| Crystal | Space group | Theory | ΔE$_{f}$ [eV per atom] |
|---|---|---|---|
| V$_{6}$CoPd | P4/mmm, #123 | DFT-r2SCAN | -0.05 |
| BaAl$_{2}$Ti$_{2}$O$_{8}$ | P$\bar{3}$, #147 | DFT-r2SCAN | -3.32 |
| Ge5Te4S | Imm2 | r2SCAN+rVV10 | -0.04 |
| Ca$_{7}$Pd$_{8}$GeTe$_{8}$O$_{48}$ | P3, #143 | r2SCANh | -1.41 |
| inverse trirutile Cr$_{2}$WO$_{6}$ | P4$_{2}$/mnm, #136 | r2SCAN+rVV10 | -2.44 |
| InAsTe3 | R3m | DFT-r2SCAN | -0.17 |
| FeVSbO6 | P42nm | DFT-HSE06 | -1.90 |
| Rh6In3Sn2B2 | P-62m | DFT-r2SCAN | -0.48 |